formula & symmetry & system & method & remark & result \\
\hline
a perfect crystal of CsCl-type IrAl & - & pulled normal to (112) at 0 K with the lateral lattice held and no shear, in its smallest cell, which allows no slip & r2SCAN meta-GGA & - & mean lateral stress at the peak normal stress (tension positive) 24.3 GPa \\
α-cristobalite SiO$_2$(101) surface with 4.9 single silanol groups per nm² & - & band of the Si-O stretch of OH bonded to Hf and Si (one mode per cell) at the reacting site after the step Hf-O-H* + AlMe3 → Hf-O-AlMe2* + CH4 (earlier: HfCl4 binds at O-H and loses Cl as HCl, then H2O replaces the grafted group's Cl with OH, releasing HCl (three times)), 1.6 nm² cell & rev-vdW-DF2 & the product may have lower forms & mean bond length ⟨r⟩ of the stretching bonds 1.700 Å \\
Mg(OH)(CH3C(NCH3)2) + e⁻ → Mg(OH) + [CH3C(NCH3)2]⁺ (rearranged) + 2 e⁻, gas phase & - & Me-amd: N,N'-dimethylacetamidinato & CCSD(T)//ωB97X-D3(BJ) & not checked against measurements & thermodynamic threshold (T = 0 K) 12.66 eV \\
amorphous gallium zinc oxide with an atomic Ga:Zn ratio of 1:2 & - & O atom (neighbours Zn at 1.97 Å (which has 4 O), Zn at 1.98 Å (4 O), Zn at 2.02 Å (3 O), Zn at 2.05 Å (4 O); 3.86 Å from the defect) at an O vacancy holding one H (charge 0; as H on metal; the missing O was bonded to 1 Ga and 3 Zn; nearest metals Zn at 1.7 Å, Zn at 2.0 Å, Zn at 2.1 Å, Ga at 2.2 Å and Zn at 3.3 Å) & r2SCAN meta-GGA & a learned potential made the glass; this form is never the stable one in HSE06 & s-channel spin population in the atom's projector augmented-wave sphere 0.004 electrons; p contribution to the atom's net spin in its projector augmented-wave (PAW) sphere 0.034 electrons \\
wurtzite GaN with 25% Mg and 8.33% W on the cation sublattice & - & stress-free, one quasi-random Ga32Mg12W4N48 cell, lowest unconstrained path found for polarization reversal in 48 formula units & r2SCAN+rVV10 & not checked against measurements & ferroelectric switching energy barrier 109.2 meV per formula unit \\
GaN & - & complex of Ga-site Li and Ga-site Mn, charge +1, spin 1/2, about Cs symmetry, nucleus: Ga with 4 N at 1.92 to 1.96 Å, 6.12 Å from the atom with the most spin, mean of 2 alike & HSE06 hybrid DFT & the ground state is unsure; may not be the lowest state of this charge; may be spin-contaminated & e²qQ/h for ⁶⁹Ga 15.4 MHz; η 0.35; net spin within the atom's Voronoi cell 0.006 electrons; net s-electron spin within the atom's projector augmented-wave sphere 0.005 electrons; l = 1 component of the spin population in the atom's PAW sphere 0.011 electrons; atomic d spin population ρ$_d$ (PAW sphere) -0.008 electrons \\
a 4-atom Cu cluster on bare Ge(100), with buckled dimers (p(2×2)) & - & lowest form found, unreacted with the surface & DFT (PBEsol) & the same calculation in r2SCAN+rVV10 missed its lab check; an atom lies within the surface; may include a change of the surface itself; includes the cost of raising sunken adatoms to the surface & per-atom dissociation energy of the supported cluster into isolated adatoms -0.25 eV \\
planar-constrained hexagonal h-ZnO doped with Ga on 8.33% of cation sites and charge-balanced by 4.17% cation vacancies & - & stress-free, one quasi-random Zn42Ga4O48 cell & DFT-LDA & not checked against measurements & E − E$_{wz}$ 93.8 meV per formula unit \\
amorphous InGaZnO4 with 6.9 OH per nm² & - & band of the Si-H stretch of SiH2 bonded to two O (the higher in wavenumber of 2 such; one mode per cell) at the reacting site after the step O-H* + O-SiH2(NEt2)* → (O)2SiH2* + HNEt2 (earlier: SiH2(NEt2)2 binds at O-H and loses NEt2 as HNEt2), 1.2 nm² cell & DFT (PBEsol) & one small patch, and a learned potential made the glass; the product may have lower forms & mean bond length ⟨r⟩ of the stretching bonds 1.498 Å \\
reaction Cu(cyclo[CCHCHCHCH])* → Cu* + cyclo[CCHCHCHCH]* on Al/Cu-terminated η2-CuAl(001) (axes b < c < a) & - & - & RPBE//rev-vdW-DF2 & this method puts whole depositions too far uphill & ΔE$_{rxn}$ (species adsorbed separately) 0.05 eV \\
Zn on Hf's site near the interface of amorphous HfO2 on amorphous InGaZnO4 & - & 2.6 Å into the amorphous HfO2 from interface 2, at a site bonded to 6 O, Fermi level at the VBM of amorphous InGaZnO4, against hcp Zn and hcp Hf & HISS & one site in one model; includes a wider rearrangement of the stack; a hybrid's energy for a metal is a doubtful reference; not checked against measurements & formation energy of the defect with charge q = 0 9.33 eV \\
amorphous indium zinc oxide with an atomic In:Zn ratio of 2:1 & - & Zn atom (bonded to 4 O; 3.97 Å from the defect) at an O vacancy holding one H (charge +1; as H on metal; the missing O was bonded to 4 In; nearest metals In at 1.9 Å, In at 2.4 Å, In at 2.4 Å, In at 2.8 Å and Zn at 3.5 Å) & r2SCAN meta-GGA & such values missed their lab check; a learned potential made the glass & QCC C_Q for Zn-67 -13.6 MHz; quadrupole asymmetry parameter η 0.58 \\
TaC & Fm$\bar{3}$m & C-site Be & PBEsol on r2SCAN geometries & not checked against measurements & solution energy of Be relative to bulk Be and diamond 1.83 eV \\
adsorbate layer of CH$_3$C on NiAl(100) with Al termination & - & 1.0 nm² cell & rev-vdW-DF2 & - & electron work function at a surface coverage of 7.0 nm⁻² 3.83 eV; mean Bader charge per adsorbate at 7.0 per nm² -1.96 e; electron work function at a surface coverage of 8.0 nm⁻² 3.89 eV; mean Bader charge per adsorbate at 8.0 per nm² -1.98 e \\
cubic In$_2$O$_3$ & - & In-site Pd, on the In site with 6 O neighbours at a mean 2.18 Å, net spin 0 μB at charge +1 and 1 μB at charge 0 & HISS & such values missed their lab check & Franck–Condon relaxation energy in charge state +1 after a vertical transition from charge state 0 1.37 eV; HR factor, q = +1, starting at the q = 0 geometry 26; effective phonon frequency ħΩ for charge state +1 in the +1/0 configuration coordinate diagram 49 meV; Franck–Condon relaxation energy in charge state 0 after a vertical transition from charge state +1 1.38 eV; HR factor, q = 0, starting at the q = +1 geometry 33; effective phonon frequency ħΩ for charge state 0 in the +1/0 configuration coordinate diagram 39 meV \\
polar orthorhombic (Pca21) Hf0.5Zr0.5O2 with La on 6.25% of the cation sites and Ta on 6.25% of the cation sites & - & (001) film at -2% biaxial strain, one quasi-random Hf14Zr14La2Ta2O64 cell, uniform polarization reversal with oxygen crossing the cation planes, through Pbcm & DFT (PBEsol) & the same calculation in r2SCAN+rVV10 missed its lab check; real films switch at far lower fields & homogeneous-switching coercive field from the path's steepest slope, forward 16.4 MV/cm; homogeneous-switching coercive field from the path's steepest slope, backward 15.2 MV/cm \\
amorphous oxide with a metal composition of In:Ga:Zn = 2:1:2 & - & O atom (of a hydroxyl; neighbours In at 2.10 Å (which has 5 O), In at 2.20 Å (6 O); H at 1.008 Å; 1.01 Å from the defect) at interstitial H (charge +1; as a hydroxyl; nearest metals Zn at 2.5 Å, In at 2.6 Å, In at 2.7 Å, Zn at 2.9 Å and In at 3.1 Å) & r2SCAN meta-GGA & not checked against measurements; a learned potential made the glass; without the cell's charged background, about 0.2 eV higher per unit of positive charge; with the core hole its sign may differ & initial-state O 1s core-level binding energy shift relative to the O average in the defect-free film 0.44 eV; ΔE$_B$(O 1s, initial state) with respect to the same site in the defect-free cell 0.82 eV \\
MgO & - & complex of Mg-site Ti and an O vacancy defect, charge -1, spin 3/2, about C4v symmetry, nucleus: Mg with 5 O at 2.11 to 2.15 Å, 2.81 Å from the atom with the most spin, mean of 4 alike & HSE06 hybrid DFT & - & C$_Q$(²⁵Mg) -3.60 MHz; η 0.42; net spin within the atom's Voronoi cell 0.103 electrons; net s-electron spin within the atom's projector augmented-wave sphere 0.010 electrons; l = 1 component of the spin population in the atom's PAW sphere 0.010 electrons; atomic d spin population ρ$_d$ (PAW sphere) 0.004 electrons \\
substrate-free TiO$_2$ film (tetragonal rutile, P42/mnm) with (110) orientation and 6 layers of cations & - & 2×1 cell, bare, doped with 2 La for Ti and 1 O vacancy per 38 Å² cell, dopants in the outermost cation layer & PBEsol on r2SCAN+rVV10 geometries & the same calculation in r2SCAN+rVV10 missed its lab check & La segregation energy with respect to the middle of the slab (negative values favour segregation) -0.254 eV per La \\
zircon-type HfSiO$_4$ & - & complex of Si-site P and Hf-site Ti, charge -2, spin 1/2, about C1 symmetry, nucleus: P with 3 O at 1.56 to 1.59 Å and 1 Si at 2.30 Å, part of the defect, 2.95 Å from the atom with the most spin & r2SCAN on HSE06 geometries & - & net spin within the atom's Voronoi cell 0.001 electrons \\
Mo & Im$\bar{3}$m & Ti_Mo-B_i pair, 108-site supercell, 4.81 Å apart, sharing 1 host neighbour, B beside 6 Mo & r2SCAN meta-GGA & not checked against measurements; the interaction reaches far, so further shells and periodic images may matter & pair binding energy (positive when binding is favorable) 0.098 eV \\
transition state for diffusion of B into the Si-terminated C49-TiSi2(021) surface & - & axes a < c < b, 1.2 B atoms/nm², between its most stable site up to 2.37 Å deep and that 2.37 to 4.73 Å deep & rev-vdW-DF2 & the real surface would probably be partly covered by its own adatoms; the saddle leads to a state with a displaced host atom & maximum host-atom displacement 0.89 Å; energy cost of distorting the host lattice 2.39 eV \\
an extra Ti atom in amorphous La2O3 & - & Fermi level at mid-gap & DD-PBE0 on r2SCAN geometries & not checked against measurements; a learned potential made the glass; this method may prefer other sites & most stable charge state 4 e \\
amorphous indium zinc oxide with an atomic In:Zn ratio of 5:1 & - & In atom (bonded to 6 O; 3.85 Å from the defect) at an O vacancy holding two H (charge 0; as two H on metals; the missing O was bonded to 3 In; nearest metals In at 2.0 Å, In at 2.3 Å, In at 2.5 Å, Zn at 2.9 Å and In at 3.4 Å) & HSE06 on r2SCAN geometries & such values missed their lab check, which had only other elements; a learned potential made the glass; the sign means little, as η is near 1 & QCC C_Q for In-115 197 MHz \\